Simulation summary

Compound, Case, Method, Total spin population on the In atoms [electrons], Total spin population on the N atoms [electrons], Total spin population on the P atoms [electrons]
indium phosphide, "vacancy–nitrogen defect pair (VIn–NP), spin-1/2 center with charge -2, near-Cs symmetry", PBEsol on HSE06 geometries, 0.06, 0.02, 0.92